How well do first-principles methods describe kanoite (MgMnSi2O6)?

Density. Calculations give 3.56 g/cm³ with r2SCAN+U. In the lab it is 3.66 g/cm³ (kanoite) and 3.6 g/cm³ (kanoite, calculated from X-ray cell, natural Mn1.02Mg0.88Fe0.10).